First-principles data

Compound; Symmetry; Functional; Result
K₄CoP₂S₈; P1̄; r2SCAN+rVV10; ΔE_f -1.0 eV per atom
RbSm2Ag3Se5; Cmcm; r2SCAN+rVV10; "mean Bader charge on rubidium atoms 0.82 e; mean Bader charge on silver atoms 0.23 e; mean Bader charge on samarium atoms 1.85 e; mean Bader charge on selenium atoms -1.05 e"